DFT results

1. MnFeIr₂Co₂In₂ (P-4m2): PBEsol magnetic moment per atom 1.15 μB/atom
2. CsPrS2 (R-3m), at 1 GPa: HSE06 magnetic moment per atom 0.50 μB/atom
3. Fe₂TeSe₆ (P4₂/mnm): rSCAN magnetic moment per atom 0.70 μB/atom
4. half-Heusler NiMnSb (F-43m), +2.25% biaxial strain in the (001) plane, other dimensions held: r2SCAN magnetic moment per atom 1.35 μB/atom; vs measured: unstrained NiMnSb (C1b, F-43m): saturation moment per atom = 1.28 μB
5. BaCo₄O₇ (P6₃/m): r2SCAN (remark: not the ground state) magnetic moment per atom 0.67 μB/atom
6. TiVO₄ (Pmc2₁): PBEsol magnetic moment per atom 0.16 μB/atom
7. CoPt (R-3m), 10 GPa: LDA magnetic moment per atom 1.04 μB/atom; vs measured: CoPt (L1_0, P4/mmm) at ambient pressure: saturation moment per atom = 0.95 μB (sample only partially ordered, neutron diffraction)
8. ReAu₃Cu (C2/c), (100)-plane biaxial strain: -3%, cell clamped out of plane: HSE12s magnetic moment per atom 0.51 μB/atom
9. VPtS₄ (Cm), all spins aligned parallel: LDA (VWN) magnetic moment per atom 0.13 μB/atom
10. Co₅Al₄Ge (P4/mmm), spins antiparallel between neighbouring (110) planes: PBEsol magnetic moment per atom 0.00 μB/atom
11. ZrVCu2Pb4 (P4mm): SOGGA magnetic moment per atom 0.29 μB/atom
12. C₄H₂₄Cl₂N₈NiO₈S₄ (P-1): PBEsol magnetic moment per atom 0.04 μB/atom